DFT results

Compound & Symmetry & System & Method & Result \\
\hline
HoCu4In & F-43m & (111) surface, ending in In over Cu and, on the other side, ending in 3 Cu over Ho & DFT (r2SCAN) & mean surface energy 1.65 J/m²; mean tensile surface stress averaged over directions 1.2 N/m \\
NiRhF6 & R-3 & (0001) surface, ending in 3 F over Rh, from the bulk band edges & DFT (r2SCAN) & electron affinity 8.8 eV \\
(H3O)2MgZr2(SO4)6·2H2O & P1 & - & r2SCAN+rVV10 & volume 11 Å³/atom \\
P2N6H10S & P21/c & silicon substitutional on nitrogen (Si_N), 4e site (0.01, 0.56, 0.24), in equilibrium with the decomposition products of the host & r2SCAN+rVV10 with HSE06 band edges & formation energy with Fermi level in mid gap 4.55 eV \\